TiV2NbSi8 (Pmm2), biaxially strained by +2% in the (001) plane by LAK => computed energy band gap 0.0 eV